Computed values

According to TM, Ni_Ta (site 2 of 2) in 6R-TaS2 in R3m, No. 160 (1 in every 8 substituted) (remark: doubtful: it includes the strain energy of another functional's geometry) has a ΔE_sub of 3.27 eV.
At the r2SCAN+SOC level, neutral Ti_i in Ti3AgS6 (titanium silver sulfide) in P-31c, No. 163 (40-atom supercell) shows a density of states N(E) averaged over approximately E_F ± 0.4 eV of 0.566 states/eV per atom.
According to r2SCAN+D3(BJ), Sc2V2O7 (scandium vanadium oxide) in C2/m, No. 12 has an average volume per atom of 12.6 A^3/atom.
According to r2SCAN, La2Ni4AlP3 in P-4m2 has a lattice parameter along the a axis of 4.022 Å and a unit-cell edge length c of 9.661 Å.
At the r2SCAN level, the (100) surface plane of VPd5Au2 intermetallic in I4/mmm, No. 139 (t_film = 9.8 Å) shows a density of states N(E) averaged over approximately E_F ± 0.2 eV of 0.708 states/eV per atom, a degree of spin polarisation around E_F of 40.85 % and a maximum site-projected spin moment of 1.698 Bohr magnetons.
At the PBEsol level, K2NaInP2 (potassium sodium indium phosphide) in C2/c, No. 15 shows a lattice parameter along the a axis of 9.315 Å, a lattice parameter b of 14.83 Å and a unit-cell edge length c of 6.590 Å.
At the PBEsol level, Fe substituting for Mn in EuCu3Mn4O12 in Im-3 (1 in 8) (remark: not the ground state) shows a lattice parameter along the a axis of 7.173 Å, a ⟨d⟩ from the doped site to its 6 NNs of 1.896 Å and a relative change in volume per atom of -0.567 %.
According to PET-OMat-S (machine-learned potential), In3P2As in P63mc, No. 186 has an E_f of -0.22 eV atom⁻¹.
According to r2SCAN, a (101) slab of CoAu5 intermetallic (around 11 Å thick, {331} surface in the parent cubic setting) has an electron work function of 5.02 eV.
According to HSE06, neutral Sn_Co (9-fold site) in HfCoSn intermetallic in P-62c, No. 190 (36-atom supercell) has a density of states N(E) averaged over approximately E_F ± 0.4 eV of 0.337 states/eV per atom.
At the GAM level, Mg3Cd2ZnS6 (magnesium cadmium zinc sulfide) in P3m1, No. 156 shows a calculated largest gap near E_F of 2.190 eV and a calculated E_gap (HOMO-LUMO) of 2.190 eV.
According to HSE06, Ba4SrSn3O12 (barium strontium tin oxide) in Im-3m, No. 229 (remark: doubtful: a missing or small moment may come from starting with too little spin, or none) has a density of states N(E) averaged over approximately E_F ± 0.4 eV of 0.655 states/eV per atom.